scalar-relativistic r2SCAN predicts that the isolated neutral F–Y diatomic system (lowest state identified, spin-unrestricted SCF) has an expectation value of the S² operator with the atoms 0.15 Å apart of 0.00, an expectation value of the S² operator with the atoms 0.2 Å apart of 2.00, an expectation value of the S² operator with the atoms 0.25 Å apart of 2.00, an expectation value of the S² operator with the atoms 0.3 Å apart of 1.00, an expectation value of the S² operator with the atoms 0.35 Å apart of 1.00 and an expectation value of the S² operator with the atoms 0.4 Å apart of 1.00.
scalar-relativistic r2SCAN predicts that the isolated neutral Mg–Au diatomic system (lowest state identified, spin-unrestricted SCF) has an expectation value of the S² operator with the atoms 0.25 Å apart of 0.76, an expectation value of the S² operator with the atoms 0.3 Å apart of 3.75, an expectation value of the S² operator with the atoms 0.35 Å apart of 3.75, an expectation value of the S² operator with the atoms 0.4 Å apart of 0.76, an expectation value of the S² operator with the atoms 0.45 Å apart of 3.76 and an expectation value of the S² operator with the atoms 0.5 Å apart of 3.76.
scalar-relativistic r2SCAN predicts that the isolated neutral Mn–Br diatomic system (lowest state identified, spin-unrestricted SCF) has an expectation value of the S² operator with the atoms 1.2 Å apart of 6.02, an expectation value of the S² operator with the atoms 1.3 Å apart of 6.02, an expectation value of the S² operator with the atoms 1.4 Å apart of 6.02, an expectation value of the S² operator with the atoms 1.5 Å apart of 6.02, an expectation value of the S² operator with the atoms 1.6 Å apart of 6.03 and an expectation value of the S² operator with the atoms 1.8 Å apart of 6.12.
scalar-relativistic r2SCAN gives the isolated neutral Sb–Re diatomic system (lowest state identified, spin-unrestricted SCF) an expectation value of the S² operator with the atoms 1.5 Å apart of 2.02, an expectation value of the S² operator with the atoms 1.6 Å apart of 2.02, an expectation value of the S² operator with the atoms 1.8 Å apart of 1.01, an expectation value of the S² operator with the atoms 2 Å apart of 2.15, an expectation value of the S² operator with the atoms 2.2 Å apart of 2.42 and an expectation value of the S² operator with the atoms 2.4 Å apart of 6.39.
scalar-relativistic r2SCAN predicts that an isolated pair of neutral C and Kr atoms (lowest electronic state found, spin-unrestricted) has an expectation value of the S² operator with the atoms 1.5 Å apart of 2.02, an expectation value of the S² operator with the atoms 1.6 Å apart of 2.02, an expectation value of the S² operator with the atoms 1.8 Å apart of 2.01, an expectation value of the S² operator with the atoms 2 Å apart of 2.01, an expectation value of the S² operator with the atoms 2.2 Å apart of 2.01 and an expectation value of the S² operator with the atoms 2.4 Å apart of 2.01.
scalar-relativistic r2SCAN gives the isolated neutral Ba–Tl diatomic system (lowest state identified, spin-unrestricted SCF) an expectation value of the S² operator with the atoms 2.6 Å apart of 3.76 and an expectation value of the S² operator with the atoms 2.8 Å apart of 3.76.
scalar-relativistic r2SCAN gives the isolated neutral N–Sc diatomic system (lowest state identified, spin-unrestricted SCF) an expectation value of the S² operator with the atoms 0.9 Å apart of 0.47, an expectation value of the S² operator with the atoms 1 Å apart of 0.21, an expectation value of the S² operator with the atoms 1.1 Å apart of 0.00, an expectation value of the S² operator with the atoms 1.2 Å apart of 0.00, an expectation value of the S² operator with the atoms 1.3 Å apart of 0.00 and an expectation value of the S² operator with the atoms 1.4 Å apart of 0.00.
scalar-relativistic r2SCAN predicts that the isolated neutral K–Rh diatomic system (lowest state identified, spin-unrestricted SCF) has an expectation value of the S² operator with the atoms 1.2 Å apart of 0.00, an expectation value of the S² operator with the atoms 1.3 Å apart of 0.00, an expectation value of the S² operator with the atoms 1.4 Å apart of 0.00, an expectation value of the S² operator with the atoms 1.5 Å apart of 0.00, an expectation value of the S² operator with the atoms 1.6 Å apart of 0.00 and an expectation value of the S² operator with the atoms 1.8 Å apart of 0.00.